Computed values

At the DFT (r2SCAN) level, matlockite-type lanthanum oxychloride shows an elastic stiffness constant C11 of 141 GPa, an elastic stiffness constant C12 of 52.1 GPa, an elastic stiffness constant C13 of 55.2 GPa, an elastic stiffness constant C33 of 93.2 GPa, an elastic stiffness constant C44 of 32.9 GPa and an elastic stiffness constant C66 of 58.1 GPa. At the r2SCAN+rVV10 level, BaBS3 in P1, No. 1 shows an elastic stiffness constant C24 of 1.2 GPa, an elastic stiffness constant C25 of 0.7 GPa, an elastic stiffness constant C26 of -8.1 GPa, an elastic stiffness constant C34 of -0.4 GPa, an elastic stiffness constant C35 of -5.5 GPa and an elastic stiffness constant C36 of -1.0 GPa. According to r2SCAN+rVV10, C3H9Cl3GaOP in Cc, No. 9 has an elastic stiffness constant C44 of 5.9 GPa, an elastic stiffness constant C55 of 10.7 GPa, an elastic stiffness constant C66 of 2.7 GPa, an elastic stiffness constant C15 of -4.0 GPa, an elastic stiffness constant C25 of 2.2 GPa and an elastic stiffness constant C35 of -4.6 GPa. According to r2SCAN+rVV10, C24H30O18P6Tb2 in P-1, No. 2 has an elastic stiffness constant C24 of -1.5 GPa, an elastic stiffness constant C25 of 2.5 GPa, an elastic stiffness constant C26 of 3.8 GPa, an elastic stiffness constant C34 of -12.5 GPa, an elastic stiffness constant C35 of -6.8 GPa and an elastic stiffness constant C36 of -0.8 GPa.